DFT-HSE06 run on CrGeO3 (space group P-31m), temperature: 300 finished: fraction of the scattering of heat-carrying phonons arising from four-phonon (4ph) processes in an HSE06 Boltzmann transport calculation at 300 K = 2.3 %, HSE06 BTE mean free path Λ50 at 50% thermal conductivity accumulation at 300 K = 281.1 nm, κL enhancement of the isotopically pure crystal over natural abundance at 300 K in HSE06 = 4.0 %